Crystal	System	Functional	Remark	Result
substrate-free ultrathin film of anatase-type TiO2 (parent space group I41/amd, (001) orientation, 6 cation layers)	2×2 in-plane cell, uptake of 1 H2O per face per 57 Å²	r2SCAN on r2SCAN+rVV10 geometries	not checked against measurements; these methods wrongly put other TiO2 phases below rutile	energy with respect to bulk rutile (P42/mnm) and gas-phase H2O at 0 K 194.8 meV per cation; bulk energy of the corresponding polymorph with respect to rutile (P42/mnm) -42.5 meV per cation
4-cation-layer rutile (P42/mnm) GeO2(110) slab in vacuum	2×1 in-plane cell, uptake of 2 H2O per face per 36 Å²	one-shot HSE06 on r2SCAN+rVV10 orbitals and geometries	not checked against measurements	energy with respect to bulk rutile (P42/mnm) and gas-phase H2O at 0 K -23.4 meV per cation